Calculated properties

Compound  Symmetry  Functional  Result
Pd30Ni5B4  No. 87  a learned potential, on a structure that the potential relaxed and DFT didn't  V_MLIP (MLIP-relaxed geometry, not DFT-relaxed) 13.48 A^3/atom; MLIP formation energy (MLIP-relaxed structure, no DFT relaxation) -0.142 eV/atom; machine-learned force field energy above the hull of competing phases (MLFF-optimised geometry, not optimised by DFT) 14 meV/atom
Li3PtIn3Sb4  P-43m  a learned potential, on a structure that the potential relaxed and DFT didn't  V_MLIP (MLIP-relaxed geometry, not DFT-relaxed) 25.03 A^3/atom; MLIP formation energy (MLIP-relaxed structure, no DFT relaxation) -0.281 eV/atom; machine-learned force field energy above the hull of competing phases (MLFF-optimised geometry, not optimised by DFT) 204 meV/atom
Ni3MgP2  No. 26  a learned potential, on a structure that the potential relaxed and DFT didn't  V_MLIP (MLIP-relaxed geometry, not DFT-relaxed) 12.19 A^3/atom; MLIP formation energy (MLIP-relaxed structure, no DFT relaxation) -0.535 eV/atom; machine-learned force field energy above the hull of competing phases (MLFF-optimised geometry, not optimised by DFT) 79 meV/atom
Co2Mo3Nb5Zr12Sc6  No. 187  a learned potential, on a structure that the potential relaxed and DFT didn't  V_MLIP (MLIP-relaxed geometry, not DFT-relaxed) 20.51 A^3/atom; MLIP formation energy (MLIP-relaxed structure, no DFT relaxation) -0.049 eV/atom; machine-learned force field energy above the hull of competing phases (MLFF-optimised geometry, not optimised by DFT) 48 meV/atom
KNaTiReO6  F-43m  a learned potential, on a structure that the potential relaxed and DFT didn't  V_MLIP (MLIP-relaxed geometry, not DFT-relaxed) 11.41 A^3/atom; MLIP formation energy (MLIP-relaxed structure, no DFT relaxation) -2.289 eV/atom; machine-learned force field energy above the hull of competing phases (MLFF-optimised geometry, not optimised by DFT) 60 meV/atom
BeSi2B10C2  No. 12  a learned potential, on a structure that the potential relaxed and DFT didn't  V_MLIP (MLIP-relaxed geometry, not DFT-relaxed) 8.60 A^3/atom; MLIP formation energy (MLIP-relaxed structure, no DFT relaxation) 0.029 eV/atom; machine-learned force field energy above the hull of competing phases (MLFF-optimised geometry, not optimised by DFT) 210 meV/atom
IrB  No. 109  a learned potential, on a structure that the potential relaxed and DFT didn't  V_MLIP (MLIP-relaxed geometry, not DFT-relaxed) 10.46 A^3/atom; MLIP formation energy (MLIP-relaxed structure, no DFT relaxation) -0.171 eV/atom; machine-learned force field energy above the hull of competing phases (MLFF-optimised geometry, not optimised by DFT) 19 meV/atom
PdCaO2  No. 63  a learned potential, on a structure that the potential relaxed and DFT didn't  V_MLIP (MLIP-relaxed geometry, not DFT-relaxed) 14.15 A^3/atom; MLIP formation energy (MLIP-relaxed structure, no DFT relaxation) -1.924 eV/atom; machine-learned force field energy above the hull of competing phases (MLFF-optimised geometry, not optimised by DFT) 77 meV/atom
InCo2Se2  No. 139  a learned potential, on a structure that the potential relaxed and DFT didn't  V_MLIP (MLIP-relaxed geometry, not DFT-relaxed) 19.23 A^3/atom; MLIP formation energy (MLIP-relaxed structure, no DFT relaxation) -0.236 eV/atom; machine-learned force field energy above the hull of competing phases (MLFF-optimised geometry, not optimised by DFT) 167 meV/atom
Fe2Ni3Si  P63/mmc  a learned potential, on a structure that the potential relaxed and DFT didn't  V_MLIP (MLIP-relaxed geometry, not DFT-relaxed) 11.40 A^3/atom; MLIP formation energy (MLIP-relaxed structure, no DFT relaxation) -0.200 eV/atom; machine-learned force field energy above the hull of competing phases (MLFF-optimised geometry, not optimised by DFT) 104 meV/atom
Sn8Hg  No. 166  a learned potential, on a structure that the potential relaxed and DFT didn't  V_MLIP (MLIP-relaxed geometry, not DFT-relaxed) 35.28 A^3/atom; MLIP formation energy (MLIP-relaxed structure, no DFT relaxation) 0.052 eV/atom; machine-learned force field energy above the hull of competing phases (MLFF-optimised geometry, not optimised by DFT) 52 meV/atom
B3As  No. 5  a learned potential, on a structure that the potential relaxed and DFT didn't  V_MLIP (MLIP-relaxed geometry, not DFT-relaxed) 10.61 A^3/atom; MLIP formation energy (MLIP-relaxed structure, no DFT relaxation) 0.001 eV/atom; machine-learned force field energy above the hull of competing phases (MLFF-optimised geometry, not optimised by DFT) 192 meV/atom
CuNa4O3  No. 8  a learned potential, on a structure that the potential relaxed and DFT didn't  V_MLIP (MLIP-relaxed geometry, not DFT-relaxed) 13.23 A^3/atom
AuWTiHf  No. 129  a learned potential, on a structure that the potential relaxed and DFT didn't  V_MLIP (MLIP-relaxed geometry, not DFT-relaxed) 17.43 A^3/atom; MLIP formation energy (MLIP-relaxed structure, no DFT relaxation) -0.246 eV/atom; machine-learned force field energy above the hull of competing phases (MLFF-optimised geometry, not optimised by DFT) 97 meV/atom
AlSc2YBa2O8  No. 26  a learned potential, on a structure that the potential relaxed and DFT didn't  V_MLIP (MLIP-relaxed geometry, not DFT-relaxed) 13.79 A^3/atom; MLIP formation energy (MLIP-relaxed structure, no DFT relaxation) -3.594 eV/atom; machine-learned force field energy above the hull of competing phases (MLFF-optimised geometry, not optimised by DFT) 72 meV/atom
Nb2B3S  No. 164  a learned potential, on a structure that the potential relaxed and DFT didn't  V_MLIP (MLIP-relaxed geometry, not DFT-relaxed) 11.42 A^3/atom; MLIP formation energy (MLIP-relaxed structure, no DFT relaxation) -0.899 eV/atom; machine-learned force field energy above the hull of competing phases (MLFF-optimised geometry, not optimised by DFT) 10 meV/atom